DFT results

[SevenNet-0 (machine-learned potential)] Ga3Mg3O14Si2Ta [#150]: enthalpy of formation = -2.5 eV/atom
[HSE06] C2Nb3 [#127], constrained to the Nb3B2 lattice: DOS near EF (about ±0.2 eV) = 0.397 states/eV per atom
[r2SCAN] O6SbScSr2 [#12]: direction-averaged optical dielectric constant = 3.896, mean long-wavelength refractive index = 1.974
[HSE06+D3(BJ)] F2NbS2 [#2], 1 GPa: theoretical lowest direct bandgap = 2.714 eV
[r2SCAN+D3(BJ)] HfSe6TiZr [#149], 0.5 GPa: lowest Γ-point phonon frequency excluding acoustic modes (imaginary reported as negative) = 61.07 1/cm
[MACE-MPA-0+D3(BJ) (machine-learned potential)] H2HfSe [#166]: enthalpy of formation = -0.9 eV/atom
[mBEEF] Ba2CaRuS6 [#87]: theoretical VBM–CBM gap = 0.4 eV
[optB88-vdW] Hf5Pd [#123]: DOS near EF (about ±0.2 eV) = 1.015 states/eV per atom
[r2SCAN] Ga4HgLa2Pd2Zn [#21] (remark: doubtful: the cell and its end members may not have kept one structure): mixing energy relative to LaPdZnGa2 and LaPdHgGa2 in the I-4m2 structure = -4.702 meV atom⁻¹
[DD-r2SCANH] O8Si3Ti [#47]: theoretical VBM–CBM gap = 3.7 eV
[HSE06] As2Ba2Sr [#164]: theoretical VBM–CBM gap = 1.0 eV
[PBEsol] Ag2Al4CuPt [#156]: bulk modulus = 129 GPa
[PBEsol] Al3GaMo4Zr4 [#38], (001) in-plane biaxial strain of -1.2%: mean atomic volume = 17 A^3/atom
[MACE-MPA-0 (machine-learned potential)] BaFMnP [#129] (remark: doubtful: it relaxed to a cell whose proportions differ from the given one's by over 8%): lowest Γ-point phonon frequency excluding acoustic modes (imaginary reported as negative) = -74.19 1/cm
[r2SCAN] BaCaZn [#129]: unit-cell parameter a = 3.917 angstrom, cell parameter along the c axis = 14.19 angstrom, density = 3.703 g/cc, mean nearest-neighbour (NN) spacing = 3.285 angstrom
[PBEsol] AlGa3Mg2O8 [#8]: enthalpy of formation = -2.3 eV/atom